Simulation summary

[r2SCAN+rVV10] NaSnP(10-12) (P6_3mc, no. 186) (remark: may be polar): surface energy γ = 0.79 J m-2
[DFT-HSE06] Bi3InO6 (Cmc21): calculated Eg^dir = 3.21 eV
[DFT-PBEsol] A15 Nb3Os (Pm-3n), (310) surface: surface energy γ = 3.01 J m-2
[DFT-r2SCAN] Ca7NiSc16Se32 (C2/m): incompressibility = 51 GPa
[DFT-HSE06] kesterite CuZn2InS4: formation energy per atom = -0.80 eV/atom
[DFT-r2SCAN] LaNiRhGa2(103) (P4/nmm, no. 129), spin-paired calculation: surface energy γ = 1.37 J m-2
[DFT-r2SCAN] HfNiSi (Pnma, no. 62): shear modulus = 115 GPa, Young modulus = 285 GPa
[r2SCAN+rVV10] Cd31Be8RuTe40 (P1, no. 1): largest atomic magnetic moment = 2.48 μB, Js = 0.00 T, energy advantage of parallel spin alignment over the best alternative arrangement = -1 meV per magnetic atom
[DFT-r2SCAN] Ti4InN (P6_3/mmc, no. 194) (remark: the magnetic order is undecided): largest atomic magnetic moment = 0.70 μB, Js = 0.00 T, absolute spin polarisation at the Fermi level = 0.00 %, energy advantage of parallel spin alignment over the best alternative arrangement = -4 meV per magnetic atom
[DFT-r2SCAN] PuHgBi2 (P4/nmm, no. 129): density = 12.61 g/cm^3, decomposition energy ΔEd (compound minus competing phases) = 31 meV/atom, cohesive energy per atom = 2.46 eV/atom, DOS at EF = 0.78 per eV per atom
[DFT-r2SCAN] TaCo4Ni15 (P4/mmm, no. 123): formation energy per atom = -0.04 eV/atom
[DFT-r2SCAN] CaCu3Mn2Ru2O12 (C2/m, no. 12): density = 6.22 g/cm^3, decomposition energy ΔEd (compound minus competing phases) = 24 meV/atom, cohesive energy per atom = 4.88 eV/atom, DOS at EF = 0.24 per eV per atom
[r2SCAN+U] BaY2CoO5 (Pnma, no. 62): density = 6.06 g/cm^3, decomposition energy ΔEd (compound minus competing phases) = -2 meV/atom
[the study of adsorption in HSE06 (starting from r2SCAN+rVV10's structures)] Ni(SCN)2 (C2/m), (001) surface: CO adsorption energy (HSE06) = 0.00 eV
[DFT-r2SCAN] Sc5Ge3 (P6_3/mcm, no. 193), face: (0 0 1): γ_(001) for the most stable termination = 1.27 J m-2
[r2SCAN+rVV10] Si4AsTe5 (Immm, no. 71): formation energy per atom = 0.23 eV/atom
[DFT-r2SCAN] Zn2SnGeP4 (I-4, no. 82): magnetization M = 0.00 μ_B/atom
[HSE06 without dispersion (on r2SCAN+rVV10's structures)] Sn3Te4 (R-3m, no. 166), scheme: MBD-FI, parts: layers: HSE06 exfoliation energy without dispersion correction = 4.2 meV/Å^2
[DFT-r2SCAN] BaPd2As2 (P4/mmm), (112) surface: work function φ = 3.38 eV
[DFT (LDA)] Re2N (P6_3/mmc, no. 194): average volume per atom = 11.1 Å3/atom
[DFT-r2SCAN] SrCaMgP2(130) (Cmc2_1, no. 36): surface energy γ = 0.73 J m-2
[vdW-DF-cx] NbTe3 (P2_1/m, no. 11): average volume per atom = 26.4 Å3/atom
[DFT-r2SCAN] Co2AlO4 (Imma, no. 74): largest atomic magnetic moment = 2.40 μB, Js = 0.00 T, energy advantage of parallel spin alignment over the best alternative arrangement = -22 meV per magnetic atom
[DFT-r2SCAN] PtCd(001) (P4/mmm, no. 123): surface energy γ = 1.49 J m-2
[DFT-r2SCAN] LaCu2Sn2(102) (P4/nmm, no. 129): work function φ = 3.88 eV
[r2SCAN+D4] ZrTe3 (P2_1/m, no. 11): shear modulus = 17 GPa, Young modulus = 43 GPa
[DFT-r2SCAN] Hf3FeCo8 (R3m, no. 160): magnetization M = 1.07 μ_B/atom
[DFT-r2SCAN] Y4Se3 (Cmmm, no. 65): shear modulus = 38 GPa, Young modulus = 96 GPa
[DFT-r2SCAN] GeIrO4 (Cmmm, no. 65): shear modulus = 117 GPa, Young modulus = 306 GPa
[DFT-r2SCAN] Ca6ZrO8 (Fm-3m, no. 225): density = 3.51 g/cm^3, decomposition energy ΔEd (compound minus competing phases) = 16 meV/atom, cohesive energy per atom = 6.06 eV/atom
[DFT-r2SCAN] Mn2Co3Al (Cmmm, no. 65): average volume per atom = 11.4 Å3/atom
[DFT-r2SCAN] Th2Ir6B(311) (Fm-3m, no. 225): surface energy γ = 2.21 J m-2